First-principles data

Crystal; Symmetry; System; Theory; Remark; Result
β-Si3N4(0001) with 6.0 F and 6.0 NH per nm²; -; "etch step (*N)SiF3 + Cl(g) → *N• + SiClF3(g) (Cl• breaking the last Si-N back bond, from the Si side; once the site has reacted with 2 HF), 1.50 nm² cell"; transition-state theory on RPBE//r²SCAN+rVV10; "r2SCAN+rVV10 missed its lab check on barriers; semilocal DFT tends to lower or remove radicals' barriers; without the halogen atom's spin-orbit coupling"; "log10 of the rate of crossing the barrier in s⁻¹ (from the gas at 1 Torr, per free site, 25 °C) 1.9; log10 of the rate of crossing the barrier in s⁻¹ (from the gas at 1 Torr, per free site, 250 °C) 2.7; log10 of the rate of crossing the barrier in s⁻¹ (from the gas at 1 Torr, per free site, 600 °C) 3.1"
CHOH adsorbed on Ru(0001) precovered with 11.8 F per nm²; -; 1.02 nm² cell; optB88-vdW//rev-vdW-DF2; "the same calculation in rev-vdW-DF2 missed its lab check on clean surfaces; an adsorbed state may be short-lived"; change in adsorption energy from the clean surface (positive if weaker) 0.17 eV
interstitial metal atom, Sc, in organosilicate low-k dielectric (SiCOH) with [CH3]/[Si] = 2/3; -; charge +1, Fermi level at mid-gap, mean over cells' lowest sites; r²SCAN+rVV10 on r²SCAN geometries; "not checked against measurements; the glass is a bond-switching model"; "solution energy (against bulk Sc) -0.54 eV; solution energy (against a free Sc atom) -4.74 eV"
acetylacetone (enol) adsorbed on hydroxylated α-Al2O3(1-102), with 4.1 terminal OH and 4.1 bridging OH per nm²; -; coverage 0.82 per nm², intact; RPBE-D3//r²SCAN+rVV10; "not checked against measurements; at best metastable, as a reacted form is lower in r2SCAN+rVV10"; adsorption energy (negative if bound) -1.46 eV
protolysis reaction InCl3(g) + (CH3)3CNH2(g) → In((CH3)3CNH)Cl2(g) + HCl(g); -; -; ωB97X-D3(BJ); -; "In-N distance (new bond in the first product) 1.99 Å; In-N Mayer bond order (new bond in the first product) 1.10; Hirshfeld charge on the In in the first product 0.64 e; H-Cl distance (new bond in the second product) 1.28 Å; H-Cl Mayer bond order (new bond in the second product) 0.99"
Al(CH3)2Cl adsorbed on Al-terminated RuAl(100) precovered with 1.9 chd per nm²; -; 1.61 nm² cell, chd: 1,3-cyclohexadiene; rev-vdW-DF2; -; "net Bader charge on the adsorbate -0.36 e; work function change on adsorption 0.13 eV; highest harmonic wavenumber of the adsorbate 3009 cm-1"
amorphous In-Zn oxide (In:Zn = 1:2); -; "O atom (bonded to 1 In and 3 Zn; 2.67 Å from the defect) at an O vacancy (charge 0; the missing O was bonded to 2 In and 2 Zn; nearest metals Zn at 1.7 Å, In at 2.1 Å, In at 2.1 Å, Zn at 2.7 Å and Zn at 3.3 Å)"; DFT-r2SCAN; "not checked against measurements; a learned potential made the glass; it may ionize in a larger cell; with the core hole its sign may differ"; "initial-state O 1s binding-energy shift (relative to its element's mean in the defect-free film) 0.46 eV; initial-state O 1s binding-energy shift (relative to the same atom without the defect) 0.06 eV"
formation of Ir(CO)4 and OH from IrH(CO)4 and a free O atom via gas-phase abstraction; -; -; ωB97X-D3(BJ); -; "Ir-H distance (reacting bond in the first reactant) 1.62 Å; Ir-H Mayer bond order (reacting bond in the first reactant) 0.76; Hirshfeld charge on the Ir in the first reactant -0.02 e"
rutile SnO2; P42/mnm; F on O's site next to Ga on Sn's site, in its lowest form at each charge; DFT-HSE06; "the supercell may bias an open shell's anisotropy; not checked against measurements"; "slope of the formation energy with tensile biaxial strain in the (001) plane (charge +1, Fermi level at the valence band top) 35 meV/%; slope of the formation energy with tensile strain under uniaxial stress along [100] (charge +1, Fermi level at the valence band top) 7 meV/%"
bare Ir(111); -; ordered monolayer of the carboxylic acid C13H26O2 (R-COOH → RCOO* + ½ H2, R = dodecyl); r²SCAN+rVV10 on rev-vdW-DF2 geometries; this kind of calculation missed its lab check; packing density with the lowest energy per molecule (out of 3.93, 4.49 and 5.24) 4.49 molecules/nm²
Zn/Si co-substituted GaN in the layered hexagonal phase, kept flat, with cation-site fractions of 8.33% and 8.33%, respectively; -; clamped to the wurtzite phase's (0001) plane at 0% biaxial strain, one quasi-random Ga40Zn4Si4N48 cell; DFT-PBEsol; not checked against measurements; energy relative to the wurtzite film 523.2 meV per formula unit
gas-phase protolysis Pt(CH3)2(cod) + CH3CH2OH → Pt(CH3CH2O)(CH3)(cod) + CH4; -; cod: 1,5-cyclooctadiene; ωB97M-V//ωB97X-D3(BJ); this method missed its lab check on activation energies; activation enthalpy at 298 K (from separated reactants, singlet path) 120.3 kJ/mol
freestanding ZrO2 membrane with (110) faces and 6 cation layers, derived from the tetragonal P42/nmc polymorph; -; indexed on a 3.6 × 3.6 × 5.2 Å cell, with 2 × (O added as a peroxide) on each face per 26 Å² cell; PBEsol on r²SCAN+rVV10 geometries; "not checked against measurements; it may have no barrier to the lower form; only metastable"; "surface energy (mean of both faces, relative to the crystal and free O2 at 0 K) 1.65 J/m²; energy relative to the bulk monoclinic (P21/c) phase and free O2 at 0 K 533.2 meV per cation; magnitude of the difference between its faces' vacuum levels 0.01 eV"
carbon interstitial close to the amorphous Al2O3/amorphous InGaZn4O7 interface; -; 0.1 Å into the amorphous Al2O3 from interface 2, bonded to 2 O + 1 Zn at charge +3, bonded to 1 Ga + 1 O + 1 Zn at charge 0; DFT-HSE06; "one site in one model; one charge is only metastable; includes a wider rearrangement of the stack; this method missed its lab check"; "transition level above valence band of amorphous InGaZn4O7 (+1/0) 2.82 eV; transition level below conduction band of amorphous InGaZn4O7 (+1/0) -0.35 eV; transition level above valence band of amorphous Al2O3 (+1/0) 2.92 eV; transition level below conduction band of amorphous Al2O3 (+1/0) 2.51 eV"
Y at the Σ5 (310)/[001] symmetric tilt GB in body-centred cubic Mo; -; one solute atom per 0.78 nm²; DFT-r2SCAN; not checked against measurements; free-surface segregation energy from a substitutional site in bulk Mo (negative if bound) (solute at its most stable site on either fracture surface) -3.55 eV
fluorinated wurtzite ZnO(0001), with 5.6 bridging F per nm²; -; recoil ejection of O from the surface, kick along the outward normal to the O atom, which has 4 O-Zn bonds to the surface and lies 1.69 Å below the highest atom, 1.08 nm² cell at 0 K, one trajectory after a recoil of 8.959 eV; r²SCAN molecular dynamics; -; "greatest force pulling the O back 4.48 eV/Å; rise of the O at the greatest force 1.95 Å; angle of its flight from the normal (as the O comes clear) 38 degrees; kinetic energy of its lateral motion (as the O comes clear) 0.31 eV; kinetic energy of the slab (as the O comes clear) 0.82 eV; largest displacement in the slab (as the O comes clear) 0.55 Å"
outward N diffusion at Rh(100); -; the most weakly bound atom of an adsorbed layer of 5.2 N atoms/nm² (3 per cell), with the others left on the surface, from its most stable site up to 2.15 Å deep to that on the surface; r²SCAN+rVV10 + harmonic transition-state theory on rescaled rev-vdW-DF2 geometries and vibrations; not checked against measurements; "log10 of the rate constant in s⁻¹ (200 °C) 11.9; log10 of the rate constant in s⁻¹ (300 °C) 12.1; log10 of the rate constant in s⁻¹ (400 °C) 12.3"
initially bare hexagonal La2O3(0001) after adsorption of 3.3 HF per nm²; -; 1.20 nm² cell; r²SCAN+rVV10; "a rebuilt layer, which a real surface needn't reach; from a provisional projection"; "mean ICOHP of the intact back bonds to O before the modification (surface La bonded to 1 F of the added atoms) -3.40 eV; mean ICOHP of the intact back bonds to O after the modification (surface La bonded to 1 F of the added atoms) -3.64 eV"
amorphous Si2N2O with one added Rh atom; -; Fermi level at mid-gap; PBEsol on r²SCAN geometries; "not checked against measurements; a learned potential made the glass; no lower charge was tried"; most stable charge state -1 e
In-Ga-Zn oxide (amorphous, 1:3:6 metal atomic ratio); -; "Ga atom (bonded to 4 O; 3.33 Å from the defect) at interstitial H (charge -1; as H on metal; nearest metals Zn at 1.6 Å, Zn at 1.7 Å, Zn at 2.8 Å, Zn at 2.8 Å and Ga at 2.9 Å)"; DFT-r2SCAN; "not checked against measurements; a learned potential made the glass; usually not the lowest form at this charge; includes a lasting rearrangement of the glass; without the cell's charged background, about 0.2 eV higher per unit of positive charge; with the core hole its sign may differ"; "initial-state Ga 1s binding-energy shift (relative to its element's mean in the defect-free film) 0.07 eV; initial-state Ga 1s binding-energy shift (relative to the same atom without the defect) -0.20 eV"
hydroxylated α-cristobalite SiO2(101) (single silanols, 4.9 OH/nm²); -; "band of the bend of OH bonded to Si (mixed with the Si-O stretch of OH bonded to Si; motion of the slab's own bonds; the 2nd highest in wavenumber of 3 such; one mode per cell) at the reacting site before the step Ge-O-H* + Hf(NMe2)4 → Ge-O-Hf(NMe2)3* + HNMe2 (earlier: GeCl4 binds at O-H and loses Cl as HCl, then H2O replaces the grafted group's Cl with OH, releasing HCl (three times)), 1.6 nm² cell"; r²SCAN+rVV10; -; share of the named motion in the band 58 %
a Si dangling bond (backed by three O) with added S near the interface of SiO2 on Si0.75Ge0.25(001) strained to Si; -; 3.6 Å into the amorphous SiO2 from interface 2; DFT-HSE06; "one site in one model; the site was built around H, so may be tight; a lower structure may be missing; not checked against measurements"; "passivation reaction energy (negative if exothermic) exchanging atoms with orthorhombic S8 (Fermi level at mid-gap of Si0.75Ge0.25) -1.34 eV; passivation reaction energy (negative if exothermic) from H2S, releasing H2 (Fermi level at mid-gap of Si0.75Ge0.25) -0.92 eV"
Ga2O3 (amorphous); -; "O atom (bonded to 3 Ga; 3.30 Å from the defect) (the higher in coupling of 2 such) at interstitial H (charge -1; as H on metal; nearest metals Ga at 1.6 Å, Ga at 2.8 Å, Ga at 2.9 Å, Ga at 3.0 Å and Ga at 3.2 Å)"; HSE06 on r²SCAN geometries; "such values missed their lab check; a learned potential made the glass; usually not the lowest form at this charge"; quadrupole coupling C_Q of ¹⁷O 6.26 MHz
one H2 molecule on free-standing graphene with a four-atom hole (one C and its three neighbours); -; in its physisorption well; RPBE-D3(0) on r²SCAN+rVV10 geometries; -; net spin moment 0.00 μB